{"formula": "bare silicon (001) surface with a 2×1 reconstruction", "case": "band of the rock of SiH3 bonded to Si (2 modes per cell) at the reacting site after the step Si2H6(g) → Si2H5* + H* (at neighbouring atoms of two dimers in one row (bare Si and bare Ge)), cell area 2.4 nm²", "xc": "r²SCAN+rVV10", "remark": "not checked against measurements; the product may have lower forms", "IR band intensity per simulation cell (electric field along the surface normal) [km/mol]": 6.9}